Simulation summary

* bare AlN(10-10), ordered monolayer of C6H6O (R-OH → RO* + H*, R = phenyl, H* on a surface anion), 4.32 molecules per nm², 2 per cell: optB88-vdW on rev-vdW-DF2 geometries (remark: not checked against measurements) energy change per molecule on reaction of the gas with the uncoated surface (negative if energy is released) -3.71 eV
* bare tetragonal W2N(001), of the β-Mo2N type, ordered monolayer of the amine C12H27N (R-NH2 → RNH2*, R = dodecyl), 5.46 molecules per nm², 1 per cell: BEEF-vdW on rev-vdW-DF2 geometries (remark: not checked against measurements; the uncoated surface has a lower, rebuilt form) energy change per molecule on reaction of the gas with the uncoated surface (negative if energy is released) -1.51 eV
* clean Ru(0001) single-crystal surface, ordered monolayer of the carboxylic acid C12H25NO2 (R-COOH → RCOO* + ½ H2, R = 11-aminoundecyl), molecules packed at 3.97 per nm², 1 to a cell: rev-vdW-DF2 (remark: not checked against measurements) energy change per molecule on reaction of the gas with the uncoated surface (negative if energy is released) -2.26 eV, reaction energy per unit area relative to the uncoated surface and gas-phase molecules (negative = favorable) -9.0 eV/nm², work function of the bare surface 5.34 eV
* bare tetragonal SrTiO3(001), TiO2-ended, ordered monolayer of the alcohol C10H5F17O (R-OH → RO* + H*, R = 1H,1H,2H,2H-perfluorodecyl, H* on a surface anion), molecules packed at 3.3 per nm², 1 to a cell: optB88-vdW on rev-vdW-DF2 geometries (remark: not checked against measurements) energy change per molecule on reaction of the gas with the uncoated surface (negative if energy is released) -2.56 eV
* clean Rh(111) single-crystal surface, ordered monolayer of the phosphonic acid C6H2F5O3P (R-PO(OH)2 → RPO3H* + ½ H2, R = pentafluorophenyl), molecules packed at 2.68 per nm², 1 to a cell: BEEF-vdW on rev-vdW-DF2 geometries (remark: not checked against measurements) energy change per molecule on reaction of the gas with the uncoated surface (negative if energy is released) -1.17 eV, work function of the bare surface 5.35 eV
* clean Cu(110) single-crystal surface, ordered monolayer of the carboxylic acid C19H38O2 (R-COOH → RCOO* + ½ H2, R = octadecyl), molecules packed at 5.58 per nm², 1 to a cell: optB88-vdW on rev-vdW-DF2 geometries (remark: not checked against measurements; a thicker slab binds a little more weakly) energy change per molecule on reaction of the gas with the uncoated surface (negative if energy is released) -3.27 eV
* clean Al(111) single-crystal surface, ordered monolayer of the alcohol C18H38O (R-OH → RO* + ½ H2, R = octadecyl), molecules packed at 4.15 per nm², 2 to a cell: rev-vdW-DF2 (remark: not checked against measurements; a thicker slab binds a little more weakly) energy change per molecule on reaction of the gas with the uncoated surface (negative if energy is released) -2.63 eV, reaction energy per unit area relative to the uncoated surface and gas-phase molecules (negative = favorable) -10.9 eV/nm²
* clean Pt(111) single-crystal surface, ordered monolayer of the amine C10H6F17N (R-NH2 → RNH2*, R = 1H,1H,2H,2H-perfluorodecyl), molecules packed at 3.75 per nm², 1 to a cell: r2SCAN+rVV10 on rev-vdW-DF2 geometries (remark: not checked against measurements) energy change per molecule on reaction of the gas with the uncoated surface (negative if energy is released) -2.13 eV, work function of the bare surface 5.83 eV
* bare rutile SnO2(110), ordered monolayer of the amine C8H19N (R-NH2 → RNH2*, R = octyl), molecules packed at 3.11 per nm², 2 to a cell: rev-vdW-DF2 (remark: not checked against measurements; sensitive to the slab's thickness) energy change per molecule on reaction of the gas with the uncoated surface (negative if energy is released) -2.34 eV, reaction energy per unit area relative to the uncoated surface and gas-phase molecules (negative = favorable) -7.3 eV/nm²
* pristine m-HfO2(001), ordered monolayer of the alcohol C10H5F17O (R-OH → RO* + H*, R = 1H,1H,2H,2H-perfluorodecyl, H* on a surface anion), molecules packed at 3.79 per nm², 1 to a cell: optB88-vdW on rev-vdW-DF2 geometries (remark: not checked against measurements; the surface may rebuild to a lower form) energy change per molecule on reaction of the gas with the uncoated surface (negative if energy is released) -3.25 eV
* clean MgO(100) surface, ordered monolayer of the alcohol C12H26O (R-OH → RO* + H*, R = dodecyl, H* on a surface anion), molecules packed at 3.25 per nm², 2 to a cell: optB88-vdW on rev-vdW-DF2 geometries (remark: not checked against measurements; protons moved, so the layer isn't quite the equation's product) energy change per molecule on reaction of the gas with the uncoated surface (negative if energy is released) -2.07 eV
* clean RuAl(110) surface, ordered monolayer of C6H6O (R-OH → RO* + ½ H2, R = phenyl), molecules packed at 3.99 per nm², 2 to a cell: BEEF-vdW on rev-vdW-DF2 geometries (remark: not checked against measurements; r2SCAN+rVV10's magnetism here may be an artefact) energy change per molecule on reaction of the gas with the uncoated surface (negative if energy is released) -0.71 eV, work function of the bare surface 4.92 eV
* clean Ir(111) single-crystal surface, ordered monolayer of the carboxylic acid C7H6O2 (R-COOH → RCOO* + ½ H2, R = phenyl), molecules packed at 5.24 per nm², 2 to a cell: rev-vdW-DF2 (remark: not checked against measurements; a thicker slab probably binds a little more strongly) energy change per molecule on reaction of the gas with the uncoated surface (negative if energy is released) -1.07 eV, reaction energy per unit area relative to the uncoated surface and gas-phase molecules (negative = favorable) -5.6 eV/nm²
* clean GaN(10-10) surface, ordered monolayer of the alcohol C10H5F17O (R-OH → RO* + H*, R = 1H,1H,2H,2H-perfluorodecyl, H* on a surface anion), molecules packed at 3.04 per nm², 1 to a cell: r2SCAN+rVV10 on rev-vdW-DF2 geometries (remark: not checked against measurements) energy change per molecule on reaction of the gas with the uncoated surface (negative if energy is released) -3.46 eV
* clean NiAl(110) surface, ordered monolayer of the amine C4H11N (R-NH2 → RNH2*, R = butyl), molecules packed at 3.46 per nm², 2 to a cell: r2SCAN+rVV10 on rev-vdW-DF2 geometries (remark: not checked against measurements) energy change per molecule on reaction of the gas with the uncoated surface (negative if energy is released) -1.19 eV, work function of the bare surface 4.88 eV
* clean Au(111) single-crystal surface, ordered monolayer of the sulfonic acid C10H5F17O3S (R-SO3H → RSO3* + ½ H2, R = 1H,1H,2H,2H-perfluorodecyl), molecules packed at 2.75 per nm², 1 to a cell: rev-vdW-DF2 (remark: not checked against measurements; without the herringbone reconstruction) energy change per molecule on reaction of the gas with the uncoated surface (negative if energy is released) -0.77 eV, reaction energy per unit area relative to the uncoated surface and gas-phase molecules (negative = favorable) -2.1 eV/nm², work function of the bare surface 5.47 eV